Calculated properties

- Sr₃ZnGa₃ [#12]: r2SCAN formation energy -0.4 eV per atom
- Fe₁₄CoZn [#65]: r2SCAN formation energy 0.0 eV per atom
- Hf₂Fe₂Si₂C [#12]: r2SCAN formation energy -0.6 eV per atom
- BaCu₂Ge₂ [#129]: r2SCAN formation energy -0.3 eV per atom
- CeSi₅ [#71]: r2SCAN formation energy -0.2 eV per atom
- Ba3As2S8 [P21/c]: r2SCAN+rVV10 formation energy -1.3 eV per atom
- Li₂Cu₂TeO₆ [#12]: r2SCAN+U formation energy -1.4 eV per atom
- Sr₂Au₃ [#71]: r2SCAN formation energy -0.8 eV per atom